| Compound | Symmetry | System | Functional | V/N [A^3/atom] |
|---|---|---|---|---|
| FeAs2O | Pmc21 | -2.4% uniaxial strain along [100] | r2SCAN+D3(BJ) | 18.9 |